crystal	space group	case	method	result
Ca1 Ge2 Pd4	P4₂/mnm	Au substitutional on Pd (Au_Pd), 1 out of 16	r2SCAN+rVV10	DOS within ~0.4 eV of EF 0.437 states/eV per atom
Fe1 Zn2	Cmcm	(001) face, 8.4 Å slab	r2SCAN+rVV10	workfunction 4.72 eV